* Be2SeS (I-42d), temperature: 300, mass of: S, mass: 127.6: Boltzmann equation in r²SCAN, with S's mass set to 127.6 relative coherence contribution to the lattice thermal conductivity at 300 K (BTE, r2SCAN, one element's mass changed) 0.00 %, four-phonon contribution to the total scattering rate of heat-carrying phonons at 300 K with one element's mass modified (BTE, r2SCAN) 4.0 %, Λ_50 at 300 K (phonon BTE, r2SCAN, mass of one element changed) 321.6 nm, a-axis lattice thermal conductivity κ_lat at 300 K with mass substitution on one element (r2SCAN, phonon BTE) 55.24 W/(m·K), κ_L along b at 300 K (r2SCAN, phonon BTE, modified mass for one element) 55.24 W/(m·K), c-axis lattice thermal conductivity at 300 K from the Boltzmann transport equation in r2SCAN with the atomic mass of one element altered 60.05 W/(m·K)
* hexagonal YGaO3 (P63cm), temperature: 300, mass of: Ga, mass: 114.8: Boltzmann equation in r²SCAN, with Ga's mass set to 114.8 relative coherence contribution to the lattice thermal conductivity at 300 K (BTE, r2SCAN, one element's mass changed) 6.01 %, four-phonon contribution to the total scattering rate of heat-carrying phonons at 300 K with one element's mass modified (BTE, r2SCAN) 4.5 %, Λ_50 at 300 K (phonon BTE, r2SCAN, mass of one element changed) 101.6 nm, a-axis lattice thermal conductivity κ_lat at 300 K with mass substitution on one element (r2SCAN, phonon BTE) 9.28 W/(m·K), κ_L along b at 300 K (r2SCAN, phonon BTE, modified mass for one element) 9.28 W/(m·K), c-axis lattice thermal conductivity at 300 K from the Boltzmann transport equation in r2SCAN with the atomic mass of one element altered 13.30 W/(m·K)
* B2BeO4 (R-3), temperature: 300, mass of: Be, mass: 28.0: Boltzmann equation in r²SCAN, with Be's mass set to 28 relative coherence contribution to the lattice thermal conductivity at 300 K (BTE, r2SCAN, one element's mass changed) 1.34 %, four-phonon contribution to the total scattering rate of heat-carrying phonons at 300 K with one element's mass modified (BTE, r2SCAN) 1.6 %, Λ_50 at 300 K (phonon BTE, r2SCAN, mass of one element changed) 254.1 nm, a-axis lattice thermal conductivity κ_lat at 300 K with mass substitution on one element (r2SCAN, phonon BTE) 59.26 W/(m·K), κ_L along b at 300 K (r2SCAN, phonon BTE, modified mass for one element) 59.26 W/(m·K), c-axis lattice thermal conductivity at 300 K from the Boltzmann transport equation in r2SCAN with the atomic mass of one element altered 89.93 W/(m·K)
* PtSSi (P213), temperature: 300, mass of: Pt, mass: 58.7: Boltzmann equation in r²SCAN+rVV10, with Pt's mass set to 58.7 relative coherence contribution to the lattice thermal conductivity at 300 K (BTE, r2SCAN, one element's mass changed) 0.29 %, four-phonon contribution to the total scattering rate of heat-carrying phonons at 300 K with one element's mass modified (BTE, r2SCAN) 2.5 %, Λ_50 at 300 K (phonon BTE, r2SCAN, mass of one element changed) 112.9 nm, a-axis lattice thermal conductivity κ_lat at 300 K with mass substitution on one element (r2SCAN, phonon BTE) 42.20 W/(m·K), κ_L along b at 300 K (r2SCAN, phonon BTE, modified mass for one element) 42.20 W/(m·K), c-axis lattice thermal conductivity at 300 K from the Boltzmann transport equation in r2SCAN with the atomic mass of one element altered 42.20 W/(m·K)
* NbSiTaTe4 (P21/c), temperature: 300, mass of: Ta, mass: 92.9: Boltzmann equation in r²SCAN+rVV10, with Ta's mass set to 92.9 relative coherence contribution to the lattice thermal conductivity at 300 K (BTE, r2SCAN, one element's mass changed) 1.00 %, four-phonon contribution to the total scattering rate of heat-carrying phonons at 300 K with one element's mass modified (BTE, r2SCAN) 2.0 %, Λ_50 at 300 K (phonon BTE, r2SCAN, mass of one element changed) 115.3 nm, a-axis lattice thermal conductivity κ_lat at 300 K with mass substitution on one element (r2SCAN, phonon BTE) 2.85 W/(m·K), κ_L along b at 300 K (r2SCAN, phonon BTE, modified mass for one element) 17.76 W/(m·K), c-axis lattice thermal conductivity at 300 K from the Boltzmann transport equation in r2SCAN with the atomic mass of one element altered 18.47 W/(m·K)
* BaGeHgSr (F-43m), temperature: 300, mass of: Hg, mass: 65.4: Boltzmann equation in r²SCAN, with Hg's mass set to 65.4 relative coherence contribution to the lattice thermal conductivity at 300 K (BTE, r2SCAN, one element's mass changed) 14.95 %, four-phonon contribution to the total scattering rate of heat-carrying phonons at 300 K with one element's mass modified (BTE, r2SCAN) 12.7 %, Λ_50 at 300 K (phonon BTE, r2SCAN, mass of one element changed) 5.2 nm, a-axis lattice thermal conductivity κ_lat at 300 K with mass substitution on one element (r2SCAN, phonon BTE) 0.87 W/(m·K), κ_L along b at 300 K (r2SCAN, phonon BTE, modified mass for one element) 0.87 W/(m·K), c-axis lattice thermal conductivity at 300 K from the Boltzmann transport equation in r2SCAN with the atomic mass of one element altered 0.87 W/(m·K)
* Al2O6Se (P42/mnm), temperature: 300, grain: 20, mass of: Se, mass: 27.0: Boltzmann equation in r²SCAN, with Se's mass set to 27 relative coherence contribution to the lattice thermal conductivity at 300 K (BTE, r2SCAN, one element's mass changed) 1.41 %, four-phonon contribution to the total scattering rate of heat-carrying phonons at 300 K with one element's mass modified (BTE, r2SCAN) 2.6 %, Λ_50 at 300 K (phonon BTE, r2SCAN, mass of one element changed) 57.4 nm, a-axis lattice thermal conductivity κ_lat at 300 K with mass substitution on one element (r2SCAN, phonon BTE) 43.47 W/(m·K), κ_L along b at 300 K (r2SCAN, phonon BTE, modified mass for one element) 43.47 W/(m·K), c-axis lattice thermal conductivity at 300 K from the Boltzmann transport equation in r2SCAN with the atomic mass of one element altered 56.69 W/(m·K)
* Ba2HgS3 (Pnma), temperature: 300, mass of: S, mass: 127.6: Boltzmann equation in r²SCAN, with S's mass set to 127.6 relative coherence contribution to the lattice thermal conductivity at 300 K (BTE, r2SCAN, one element's mass changed) 16.99 %, four-phonon contribution to the total scattering rate of heat-carrying phonons at 300 K with one element's mass modified (BTE, r2SCAN) 8.3 %, Λ_50 at 300 K (phonon BTE, r2SCAN, mass of one element changed) 17.4 nm, a-axis lattice thermal conductivity κ_lat at 300 K with mass substitution on one element (r2SCAN, phonon BTE) 0.75 W/(m·K), κ_L along b at 300 K (r2SCAN, phonon BTE, modified mass for one element) 1.12 W/(m·K), c-axis lattice thermal conductivity at 300 K from the Boltzmann transport equation in r2SCAN with the atomic mass of one element altered 0.61 W/(m·K)
* Al2GeSb4Zn (I-42m), temperature: 300, mass of: Zn, mass: 200.6: Boltzmann equation in r²SCAN, with Zn's mass set to 200.6 relative coherence contribution to the lattice thermal conductivity at 300 K (BTE, r2SCAN, one element's mass changed) 0.54 %, four-phonon contribution to the total scattering rate of heat-carrying phonons at 300 K with one element's mass modified (BTE, r2SCAN) 13.0 %, Λ_50 at 300 K (phonon BTE, r2SCAN, mass of one element changed) 299.0 nm, a-axis lattice thermal conductivity κ_lat at 300 K with mass substitution on one element (r2SCAN, phonon BTE) 11.22 W/(m·K), κ_L along b at 300 K (r2SCAN, phonon BTE, modified mass for one element) 11.22 W/(m·K), c-axis lattice thermal conductivity at 300 K from the Boltzmann transport equation in r2SCAN with the atomic mass of one element altered 9.81 W/(m·K)
* HfN2Zn (P3m1), temperature: 300, grain: 20, mass of: Hf, mass: 91.2: Boltzmann equation in r²SCAN, with Hf's mass set to 91.2 relative coherence contribution to the lattice thermal conductivity at 300 K (BTE, r2SCAN, one element's mass changed) 2.42 %, four-phonon contribution to the total scattering rate of heat-carrying phonons at 300 K with one element's mass modified (BTE, r2SCAN) 9.4 %, Λ_50 at 300 K (phonon BTE, r2SCAN, mass of one element changed) 24.5 nm, a-axis lattice thermal conductivity κ_lat at 300 K with mass substitution on one element (r2SCAN, phonon BTE) 10.01 W/(m·K), κ_L along b at 300 K (r2SCAN, phonon BTE, modified mass for one element) 10.01 W/(m·K), c-axis lattice thermal conductivity at 300 K from the Boltzmann transport equation in r2SCAN with the atomic mass of one element altered 7.76 W/(m·K)
* AuGa2LiTe4 (I-42m), temperature: 300, mass of: Au, mass: 107.9: Boltzmann equation in r²SCAN+rVV10, with Au's mass set to 107.9 relative coherence contribution to the lattice thermal conductivity at 300 K (BTE, r2SCAN, one element's mass changed) 11.37 %, four-phonon contribution to the total scattering rate of heat-carrying phonons at 300 K with one element's mass modified (BTE, r2SCAN) 30.4 %, Λ_50 at 300 K (phonon BTE, r2SCAN, mass of one element changed) 9.3 nm, a-axis lattice thermal conductivity κ_lat at 300 K with mass substitution on one element (r2SCAN, phonon BTE) 1.19 W/(m·K), κ_L along b at 300 K (r2SCAN, phonon BTE, modified mass for one element) 1.19 W/(m·K), c-axis lattice thermal conductivity at 300 K from the Boltzmann transport equation in r2SCAN with the atomic mass of one element altered 0.58 W/(m·K)
* LiBTe2 (I-42d), temperature: 300, mass of: Li, mass: 1.0: Boltzmann equation in r²SCAN+rVV10, with Li's mass set to 1 relative coherence contribution to the lattice thermal conductivity at 300 K (BTE, r2SCAN, one element's mass changed) 1.43 %, four-phonon contribution to the total scattering rate of heat-carrying phonons at 300 K with one element's mass modified (BTE, r2SCAN) 4.5 %, Λ_50 at 300 K (phonon BTE, r2SCAN, mass of one element changed) 60.3 nm, a-axis lattice thermal conductivity κ_lat at 300 K with mass substitution on one element (r2SCAN, phonon BTE) 7.36 W/(m·K), κ_L along b at 300 K (r2SCAN, phonon BTE, modified mass for one element) 7.36 W/(m·K), c-axis lattice thermal conductivity at 300 K from the Boltzmann transport equation in r2SCAN with the atomic mass of one element altered 8.64 W/(m·K)